r2SCAN+rVV10 gives monoclinic (P21/c) ZrO2 (clamped to the polar phase's (011) plane at -1% biaxial strain, in its own lowest orientation) a mean Born dynamical charge of Zr of 5.33 e and a mean Born dynamical charge of O of -2.66 e.

HSE06 on r2SCAN+rVV10 geometries predicts that boron- and yttrium-codoped wurtzite AlN, with 12.5% and 12.5% of cation sites occupied, respectively (0 GPa, one Al$_{36}$B$_{6}$Y$_{6}$N$_{48}$ quasirandom supercell, spatially uniform +P to −P switching through P6_3/mmc) has a calculated VBM–CBM gap (at the transition state) of 3.57 eV.

DFT-r2SCAN predicts that Ir on Hf's site in monoclinic HfO2 (P21/c) (net spin 1 μB at charge 0 and 0 μB at charge -1) (remark: such values missed their lab check) has a Franck–Condon energy E$_{FC}$ in final charge state 0, from the ground-state geometry of initial charge state -1 of 0.80 eV, a Huang–Rhys factor on the q = 0 potential energy surface, starting from the q = -1 structure of 19, an effective harmonic phonon energy of the q = 0 potential energy curve in the 0/-1 configuration coordinate diagram of 34 meV, a Franck–Condon energy E$_{FC}$ in final charge state -1, from the ground-state geometry of initial charge state 0 of 0.84 eV, a Huang–Rhys factor on the q = -1 potential energy surface, starting from the q = 0 structure of 20 and an effective harmonic phonon energy of the q = -1 potential energy curve in the 0/-1 configuration coordinate diagram of 34 meV.

DFT (LDA) gives Sr-deficient perovskite SrTiO$_{3}$ with 1 Sr-site vacancy and 1 Sr-site Ti per 4 f.u. (most favorable arrangement found, cell and ions relaxed, space group P1, pseudo-cubic axes with a ≤ b ≤ c, monodomain fixed-strain response at 0 K) (remark: the same calculation in r2SCAN+rVV10 missed its lab check; omits the quantum motion that keeps real SrTiO3 non-polar) a smallest principal value of the zero-frequency dielectric tensor of 15.8, a second-largest principal static dielectric constant of 28.4 and a maximum static dielectric eigenvalue ε$_{max}$ of 37.1.

optB86b-vdW gives a parallel bilayer of HfS2 on GaS in AbbA AbC stacking (stacking notation starts at the bottom, capitals mark anions, common in-plane lattice imposed on the layers) (remark: not checked against measurements; sensitive to the choice of valence shells) a stacking energy relative to AbbA BcA of 67.70 meV per unit cell and an interlayer distance between facing atomic planes of 3.593 Å.

DFT-PBEsol predicts that anti-site disordering in Al$_{2}$Ti (Cmmm, no. 65) (S$_{LRO}$ = -0.01, versus 1 for the ordered crystal and 0 for random site occupancy) (remark: run without spin, though such a defect may be magnetic) has an electronic density of states at the Fermi energy, N(E$_{F}$) of 0.75 states/(eV atom) and an excess energy per atom over the defect-free crystal of 0.209 eV/atom.

harmonic transition-state theory on RPBE//rev-vdW-DF2 predicts that the reaction Ru(C6H6)(chd)* → Ru(cyclo[CCHCHCHCHCH])(chd)* + H* on Ru(0001) (chd: 1,3-cyclohexadiene) (remark: the reactant is unbound in this method, so this means little) has a log10 of the forward rate constant in s⁻¹ at 200 °C of 8.4, a log10 of the forward rate constant in s⁻¹ at 300 °C of 9.2 and a log10 of the forward rate constant in s⁻¹ at 400 °C of 9.8.

a mean-field microkinetic model on r2SCAN+rVV10//rev-vdW-DF2 (worse than guessing on published processes) predicts that the thermal ALD cycle Co(CO)$_{3}$(NO) → purge → AlI$_{3}$ → purge → H$_{2}$ → purge for CoAl on the Al/Co-terminated (110) surface of CoAl (doses: 10 Pa for 2 s then 100 Pa for 10 s then 100 Pa for 10 s, with 5 s purges) (remark: this model missed its lab check; growth from the precursor alone may be false; the model has no sink for the precursor's carbon, so any that stays limits growth; saturation is unsure, as dense layers rebuild the surface; the slab's lower magnetic state isn't used; self-limited growth, off the film's composition, with solid Al2O3 favoured) has a net per-cycle Al growth at 300 °C of 0.017 atoms/nm², a net per-cycle Co growth at 300 °C of 0.45 atoms/nm², a net per-cycle Al growth at 400 °C of 0.22 atoms/nm² and a net per-cycle Co growth at 400 °C of 1.1 atoms/nm².

DFT (LDA) predicts that wurtzite Al$_{0.75}$Sc$_{0.25}$N with zirconium substituted on 6.25% of cation sites and a compensating cation-vacancy concentration of 2.08% of cation sites ((0001) growth plane, 0% biaxial strain, one quasi-random Al$_{32}$Sc$_{12}$Zr$_{3}$N$_{48}$ simulation cell, free of domain walls) (remark: not checked against measurements) has an elastic tensor component C$_{11}$ of 300 GPa, an elastic tensor component C$_{12}$ of 161 GPa, an elastic tensor component C$_{13}$ of 134 GPa, an elastic tensor component C$_{33}$ of 201 GPa and an elastic tensor component C$_{44}$ of 104 GPa.

DFT-r2SCAN gives P solute atom at the [001] symmetric tilt Σ5 (210) grain boundary in face-centred cubic Cu (solute coverage of one atom per 0.86 nm²) (remark: not checked against measurements) a surface binding energy of the solute relative to a substitutional site in bulk Cu, negative for binding, for the site inherited from the cleaved boundary of -1.53 eV.

Experiment gives HfN (Fm-3m) a bulk modulus of 260 GPa. DFT-r2SCAN gives HfN (Fm-3m) a bulk modulus B of 282 GPa.

DFT-HSE06 predicts that H at an interstitial site in α-quartz germanium(IV) oxide (P3$_{1}$21, no. 152) (charge 0, spin 1/2, about C1 symmetry, nucleus: O with 2 Ge at 1.74 to 1.82 Å, 1.82 Å from the atom with the most spin) (remark: this charge is never the stable one; the sign means little, as η is near 1) has a C$_{Q}$(¹⁷O) of 6.25 MHz and an asymmetry of the EFG tensor of 0.93.

DFT-r2SCAN gives an O atom (bonded to 1 In and 2 Zn; 2.95 Å from the defect) at interstitial H (charge +1; as a hydroxyl; nearest metals In at 2.6 Å, In at 2.6 Å, In at 3.0 Å, Ga at 3.2 Å and In at 3.8 Å) in amorphous 3:1:1 indium-gallium-zinc oxide (remark: such values missed their lab check; a learned potential made the glass; the sign means little, as η is near 1) a ¹⁷O QCC (C_Q) of 3.86 MHz and an asymmetry η$_{Q}$ of the quadrupole coupling tensor of 0.98.

DFT-HSE06 predicts that a substitutional Co impurity at the Mg site in periclase (magnesium monoxide) (uncharged, 3 unpaired e⁻) (remark: its small supercell probably lowers the symmetry) has a radial distance R of the 6 nearest O atoms from Co of 2.12 Å and a spring constant along the Co–O axis for each of the 6 nearest O atoms of 2.2 eV/Å².

transition-state theory on rev-vdW-DF2//r2SCAN+rVV10 gives GeH4 adsorbed on SiOCH model surface of methylated a-SiO$_{2}$ (2.8 Si-CH$_{3}$/nm², 1.4 OH/nm²) (1.45 nm² surface unit cell, gas-phase pressure of 10 Pa) (remark: not checked against measurements; one patch of a glass that a learned potential made; the slab may have a lower form) a base-10 logarithm of the equilibrium fractional coverage of the intact adsorbate at 250 °C, without reactions of -7.7.

DFT (LDA) predicts that t-HfO$_{2}$:Er (P42/nmc) with 6.25% Er on the cation sublattice and 1.56% charge-compensating V_O on the O sublattice (film constrained in plane to the (111) net of the polar phase, biaxially strained by -2%, own lowest-energy orientation, alloy modeled by one Hf$_{30}$Er$_{2}$O$_{63}$ SQS) (remark: not checked against measurements; the tetragonal cell is distorted, and is tetragonal only on average) has a short lattice constant of the pseudocubic cell of 5.005 Å, a b$_{pc}$ (a$_{pc}$ ≤ b$_{pc}$ ≤ c$_{pc}$) of 5.016 Å and a maximum pseudocubic lattice parameter of 5.109 Å.

LAK on r2SCAN geometries predicts that an O atom (bonded to 1 In, 1 Ga and 2 Zn at 1.85 to 2.25 Å) in amorphous In-Ga-Zn oxide (In:Ga:Zn = 3:1:2) (defect-free, quenched sample 3) (remark: such values missed their lab check; a learned potential made the glass) has a ¹⁷O QCC (C_Q) of -2.60 MHz.

HSE06 on r2SCAN+rVV10 geometries gives polar orthorhombic (space group No. 29) Hf$_{0.5}$Zr$_{0.5}$O$_{2}$ with Sc on 6.25% of cation sites, compensating V_O on 1.56% and uncompensated V_O on 1.56% of O sites (0 GPa, one Hf$_{15}$Zr$_{15}$Sc$_{2}$O$_{62}$ quasirandom supercell, lowest of the unconstrained ferroelectric switching paths found, 32 formula units) a calculated VBM–CBM gap (at the transition state) of 2.20 eV.

ωB97M-V//r2SCAN+rVV10 gives the reaction O-BCl2* + H2O → O-BCl(OH)* + HCl (co-reactant's ligand exchange; following O-H* + BCl3 → O-BCl2* + HCl; the grafted B is bonded to one O and one OH of the surface) on amorphous InGaZnO$_{4}$ with 6.9 OH/nm² (in-plane supercell area 1.16 nm²) (remark: not checked against measurements; one patch of a glass that a learned potential made) a precursor-state adsorption energy before reaction (negative = bound) of -1.02 eV, an energy of reaction between isolated reactants and isolated products of 0.01 eV and a reaction energy at the most stable site found, from separated reactants to separated products of -0.18 eV.

rev-vdW-DF2 predicts that CH$_{2}$CO on Si-terminated CoSi$_{2}$(111) has a shortest adsorbate-to-substrate C–Si bond distance of 2.01 Å, a shortest adsorbate-to-substrate C–Co bond distance of 1.88 Å, a shortest adsorbate-to-substrate O–Si bond distance of 1.80 Å, an intramolecular C–H bond length of the adsorbed species of 1.10 Å, a d(C–C) in the adsorbate of 1.45 Å and an intramolecular C–O bond length of the adsorbed species of 1.32 Å.

r2SCAN on r2SCAN+rVV10 geometries gives the reaction Ti-O + NH3 → Ti-NH2 + H-O of one molecule with one Ti-O bond in glassy TiO$_{2}$ (one scissile bond of 1.78 Å selected for a low-lying transition state, with 5 O around the target Ti and 2 Ti around the leaving O, whose other bond is at 131° to it) (remark: barely checked against measurements; a learned potential made the glass; other bonds change too; probably about 0.2 eV too low, to judge by coupled cluster on molecules; the search is unsure in glasses with a metal; the attacked bond doesn't fully break) a transition state energy E$_{TS}$ (referenced to the free gas and pristine glass) of 0.82 eV and an E$_{a}$ (from the molecule's lowest state next to the bond) of 1.07 eV.

PBE0-D3(BJ) predicts that the gas-phase reaction GeMe(NMe2)3 → Ge(NMe2)3 + Me has an initial-state Ge-C bond length for the ligand that is lost of 1.941 Å, a total Wiberg-Mayer bond index to the leaving ligand of 0.88, a relaxed force constant of the cleaved bond, before cleavage of 261 N/m, a net Bader charge on the leaving group in the reactant of -0.38 e and an electronic dissociation energy to unrelaxed fragments of 372 kJ/mol.

RPBE//rev-vdW-DF2 gives SiCl$_{3}$CH$_{3}$* dissociation to CH$_{3}$* and SiCl$_{3}$* on the silicon-terminated (021) surface of C49-phase TiSi$_{2}$ (a < c < b setting) (remark: not checked against measurements) a reaction energy with each species adsorbed separately of -0.14 eV.

PBEsol on rescaled r2SCAN geometries gives a free-standing 0.79 nm diameter [2-1-10] nanowire of VSi2 (P6222) (18 atoms per repeat, as V6Si12, 300 K, current along the wire) (remark: not checked against measurements; partly reconstructed from the ideal cut; functionals differ widely on its moments; very sensitive to the Fermi level) a ballistic conductance G$_{b}$ with E$_{F}$ shifted by -0.2 eV of 4.29 G₀, a ballistic conductance G$_{b}$ with E$_{F}$ shifted by -0.1 eV of 4.32 G₀, a ballistic conductance G$_{b}$ with E$_{F}$ shifted by +0.1 eV of 2.56 G₀ and a ballistic conductance G$_{b}$ with E$_{F}$ shifted by +0.2 eV of 1.50 G₀.